{"formula": "RbScGeCl6(11-20) surface", "sg": "P312", "case": "6.7 Å thick film", "xc": "HSE06", "IP [eV]": 7.7}
{"formula": "Y2Pd3PtGe4", "sg": "C222", "case": "point defect Ni_{Pd} (5-fold site), substituted fraction x = 1/9", "xc": "r2SCAN", "lattice parameter along the a axis [Å]": 5.954, "lattice parameter b [Å]": 5.986, "length of lattice vector c [Å]": 10.14, "⟨d⟩ from the doped site to its 5 NNs [Å]": 2.343, "atomic volume change ΔΩ/Ω0 [%]": -1.316}
{"formula": "TiMo3N4", "sg": "P3m1", "case": "point defect C_{N} (site 1 of 8), x_C = 12.5%", "xc": "AM05", "electronic DOS in a window of about ±0.4 eV centered on the Fermi energy [states/eV per atom]": 0.404}
{"formula": "Ta (tantalum metal)", "sg": "P63/mmc", "case": "point defect Ti_{Ta} (16-fold site), substituted fraction x = 1/36", "xc": "BEEF-vdW", "remark": "doubtful: it includes the strain energy of another functional's geometry", "substitution energy [eV]": 0.7}
{"formula": "Ti3Pd3Si2Ge", "sg": "P-6", "xc": "LAK", "remark": "doubtful: it includes the strain energy of another functional's geometry", "ΔE_mix vs. P-62m TiPdGe and P-62m TiPdSi [meV atom⁻¹]": -3.614}
{"formula": "ZrPd2Sb", "sg": "P63/mmc", "xc": "PBEsol", "atomic volume [Å³ per atom]": 18}
{"formula": "Pt5Ag6", "sg": "Cm", "case": "neutral Ag vacancy (site 6 of 6), 33-atom cell, Ag-rich", "xc": "r2SCAN", "formation energy E_f [eV]": 0.8}
{"formula": "PtAl3(100) surface", "sg": "Pnma", "case": "13.7 Å thick film", "xc": "PBEsol", "γ_surf [J m⁻²]": 1.7}
{"formula": "Ti6Cr2C3N5", "sg": "P1", "xc": "r2SCAN", "lattice parameter along the a axis [Å]": 3.004, "lattice parameter b [Å]": 6.699, "length of lattice vector c [Å]": 7.921}
{"formula": "CoPTe", "sg": "Pmn21", "xc": "r2SCAN", "electronic DOS in a window of about ±0.2 eV centered on the Fermi energy [states/eV per atom]": 0.141}
{"formula": "Ag2MnCr2S6", "sg": "C2/m", "xc": "WC", "magnetic moment [Bohr magnetons per atom]": 0.8}
{"formula": "Sc2Pd2Ge3(110) surface", "sg": "Cmcm", "case": "7.8 Å thick film", "xc": "HSE06", "calculated electronic band gap [eV]": 0.0}
{"formula": "VSe2H", "case": "atomically thin sheet", "xc": "TASK", "electron affinity χ [eV]": 4.2}
{"formula": "SiN (silicon mononitride)", "sg": "Pnnm", "xc": "HSE06", "density [g/cm^3]": 2.812, "mean distance to the closest neighbouring atom [Å]": 1.736, "lattice parameter along the a axis [Å]": 4.785, "lattice parameter b [Å]": 7.215, "length of lattice vector c [Å]": 2.880, "mean separation ⟨d⟩ between silicon and its 4 closest neighbors [Å]": 1.893, "experiment": "SiN (phase not stated): density = 3.17 g/cm³ (silicocyanogen, (Si2N2)x)"}
{"formula": "YbTl3", "case": "(111)-oriented film, with a thickness of about 8 Å", "xc": "r2SCAN", "remark": "doubtful", "electronic DOS in a window of about ±0.2 eV centered on the Fermi energy [states/eV per atom]": 0.625}
{"formula": "Mg2La8In(110) surface", "sg": "C2/m", "case": "10.4 Å thick film", "xc": "LDA", "WF [eV]": 3.0}